Simulation summary

DFT (HSE06) run on SrCe2O4 in Fd-3m, start: HSE06 finished: energy gap Eg of the HSE06 starting point for one-shot GW = 2.37 eV